DFT results

## YScTa2O8 in P2, +1.5% biaxial strain in the (001) plane
GW (G₀W₀@PBE) results
theoretical Eg (direct): 5.947 eV